Calculated properties

Q: What does r²SCAN0 give for LiBSe₂ (space group P3m1) (+1.5% biaxial strain in the (0001) plane)?
A: The calculated minimum direct energy gap is 1.557 eV.

Task: estimate the LAK result for Sr3NbTi2O9 (space group P4/mmm) (remark: doubtful).
Answer: DOS within ~0.4 eV of EF 0.187 states/eV per atom